CoTaNbO₆ in #8 by DFT (PBE) => atomic volume 12.6 Å³ per atom
orthorhombic CoCuSi$_2$ in Pmc2$_1$, #26 by DFT (PBEsol) => atomic volume 12.3 Å³ per atom
hexagonal NbSiC$_2$ in P6$_3$mc, #186 by SevenNet-l3i5 (machine-learned potential) => atomic volume 12.4 Å³ per atom
monoclinic Mg$_2$ZnCdW$_4$O$_{16}$ in C2, #5 by DFT (PBEsol) => atomic volume 11.4 Å³ per atom